Computed values

Compound	Symmetry	Case	Theory	Remark	Total energy per atom referenced to zero strain [meV atom⁻¹]	Uniaxial stress (+ tensile, − compressive) [GPa]
HfSnO4	P21/c	+2% uniaxial strain along [001]	PBEsol	-	2.570	3.434
BaSrFeBiO6	F-43m	+1% uniaxial strain parallel to [110]	PET-OMat-S (machine-learned potential)	not the ground state	0.771	1.715